Computed values

PBE run on TaNbC2 (P-6m2) finished: a-axis lattice constant = 3.055 angstrom, unit-cell parameter c = 11.51 angstrom, density = 10.63 g/cc, mean distance to the closest neighbouring atom = 2.273 angstrom, d_min(Ta–first shell) = 2.271 angstrom, longest Ta bond length in the first coordination shell = 2.279 angstrom
PBEsol run on monoclinic Ti4AlSiC2 (#6), under 20 GPa finished: a-axis lattice constant = 4.573 angstrom, unit cell dimension b = 2.910 angstrom, unit-cell parameter c = 7.149 angstrom, density = 4.760 g/cc, mean distance to the closest neighbouring atom = 2.104 angstrom, d_min(C–first shell) = 1.995 angstrom
PBEsol run on CsRbSnBr3I3 (C2) finished: a-axis lattice constant = 10.79 angstrom, unit cell dimension b = 11.64 angstrom, unit-cell parameter c = 7.698 angstrom, density = 4.571 g/cc, mean distance to the closest neighbouring atom = 2.931 angstrom, interaxial angle β in the conventional cell = 134.0 degrees
r²SCAN run on monoclinic Pt3PdGe2Si2 (#6), +1.6% strain applied along the [100] axis finished: a-axis lattice constant = 5.786 angstrom, unit cell dimension b = 3.606 angstrom, unit-cell parameter c = 6.066 angstrom, density = 11.72 g/cc, mean distance to the closest neighbouring atom = 2.438 angstrom, d_min(Pd–first shell) = 2.477 angstrom
PBE+U run on monoclinic Sr2Mn2CuO5 (#12) finished: a-axis lattice constant = 5.410 angstrom, unit cell dimension b = 18.97 angstrom, unit-cell parameter c = 3.440 angstrom, interaxial angle β in the conventional cell = 129.0 degrees
PBEsol run on ScInN2 (R-3m), +3.6% biaxial strain in the (0001) plane finished: a-axis lattice constant = 3.369 angstrom, unit-cell parameter c = 15.25 angstrom, density = 6.240 g/cc, mean distance to the closest neighbouring atom = 2.305 angstrom, d_min(Sc–first shell) = 2.286 angstrom, longest Sc bond length in the first coordination shell = 2.286 angstrom
LDA run on hexagonal TiClF (#194) finished: a-axis lattice constant = 4.039 angstrom, unit-cell parameter c = 7.748 angstrom, density = 3.103 g/cc, mean distance to the closest neighbouring atom = 2.069 angstrom
PBE run on Bi2Se2Te, atomically thin sheet finished: a-axis lattice constant = 4.271 angstrom, mean distance to the closest neighbouring atom = 2.969 angstrom, vertical height h between the lowest and highest atoms = 7.315 angstrom, d_min(Te–first shell) = 3.267 angstrom, longest Te bond length in the first coordination shell = 3.267 angstrom
PBE run on rhombohedral BaZrO2 (#160) finished: a-axis lattice constant = 3.745 angstrom, unit-cell parameter c = 20.74 angstrom, density = 5.153 g/cc, mean distance to the closest neighbouring atom = 2.183 angstrom, d_min(Ba–first shell) = 2.629 angstrom, longest Ba bond length in the first coordination shell = 2.629 angstrom
PBEsol run on monoclinic PtNiGe2 (#14), -2.4% strain applied along the [001] axis finished: a-axis lattice constant = 7.194 angstrom, unit cell dimension b = 5.972 angstrom, unit-cell parameter c = 5.421 angstrom, density = 11.38 g/cc, mean distance to the closest neighbouring atom = 2.378 angstrom, d_min(Ni–first shell) = 2.347 angstrom
PBE run on orthorhombic Ti2NbN3 (#71) finished: a-axis lattice constant = 3.041 angstrom, unit cell dimension b = 4.311 angstrom, unit-cell parameter c = 9.161 angstrom, density = 6.378 g/cc, mean distance to the closest neighbouring atom = 2.128 angstrom, d_min(Ti–first shell) = 2.117 angstrom
PBE run on Mn5Si3-type pentaniobium trisilicide finished: a-axis lattice constant = 7.565 angstrom, unit-cell parameter c = 5.273 angstrom, density = 6.975 g/cc, mean distance to the closest neighbouring atom = 2.614 angstrom [experiment: a = 7.53 Å (Mn5Si3 type, carbon-stabilised), density = 7.05 g/cm³ (hexagonal, stabilized by carbon, nitrogen and boron)]